First-principles data

Within r²SCAN, the recoil ejection of N from the surface of clean Cu(111) + 1.5 N/nm² (outermost N atom with 3 N-Cu bonds to the surface, recoil along the outward surface normal, 0.66 nm² cell, 0 K) is found to have a mean N-Cu bond length between it and the substrate before the kick of 1.82 Å, a q_Bader of the kicked N (before the kick) of -0.91 e and an average Bader charge on the bonded Cu neighbours prior to recoil of 0.22 e.